First-principles data

CdHgZnTe₃ (P3m1, No. 156), -0.8% [112̄0] uniaxial strain; PET-OMAD-S (machine-learned potential); ΔE vs. the undeformed cell 0.242 meV atom⁻¹; σ_uniaxial (tensile > 0) -0.313 GPa
1T-hafnium(IV) selenide, +1.2% [112̄0]/[0001] shear strain; PBE+D3(BJ); ΔE vs. the undeformed cell 0.144 meV atom⁻¹; τ_shear 0.179 GPa
CoNiGeSi (P2₁, No. 4), under uniaxial strain of +2.4% in the [100] direction, other dimensions fixed; PET-OMat-S (machine-learned potential); ΔE vs. the undeformed cell 4.943 meV atom⁻¹; σ_uniaxial (tensile > 0) 5.258 GPa
InGaPSb (P3m1, No. 156), (0001) in-plane biaxial strain of +1%; r²SCAN+D3(BJ); ΔE vs. the undeformed cell 2.284 meV atom⁻¹; mean in-plane stress σ_∥ (positive = tensile) 1.405 GPa
Ca5Ga2As6 (Pbam), -2.4% biaxial strain in the (100) plane; PBEsol; ΔE vs. the undeformed cell 11.68 meV atom⁻¹; mean in-plane stress σ_∥ (positive = tensile) -3.367 GPa
FeCo₃ (P4/mmm, No. 123), (100) in-plane biaxial strain of +2%; MEAM (force field); ΔE vs. the undeformed cell 10.75 meV atom⁻¹; mean in-plane stress σ_∥ (positive = tensile) 7.083 GPa
ordered Sn₀.₂Ge₀.₈ (R3m, No. 160), (010) in-plane biaxial strain of +2.4%; PBE; ΔE vs. the undeformed cell 8.868 meV atom⁻¹; mean in-plane stress σ_∥ (positive = tensile) 2.225 GPa
ordered Ge₀.₂₅Si₀.₇₅ (C2, No. 5), (001) biaxial strain, ε_∥ = -4.5%, ε_⊥ = 0; MACE-MPA-0 (machine-learned potential); ΔE vs. the undeformed cell 52.22 meV atom⁻¹; mean in-plane stress σ_∥ (positive = tensile) -9.378 GPa